Simulation summary

## a-InGaZnO4 (low density, 5.53 g/cc), H atom (neighbours Ga at 1.66 Å (which has 3 O), Zn at 1.75 Å (3 O); nearest O at 2.65 and 2.68 Å) at an O vacancy holding one H (charge 0; as H on metal; the missing O was bonded to 1 In, 1 Ga and 2 Zn; nearest metals Ga at 1.9 Å, Zn at 2.0 Å, In at 2.2 Å, Zn at 2.7 Å and Ga at 3.5 Å)
HSE06 on r2SCAN geometries results
remark: a learned potential made the glass; it may ionize in a larger cell; this form is never the stable one in HSE06
s-orbital spin population in the atom's PAW sphere: 0.007 electrons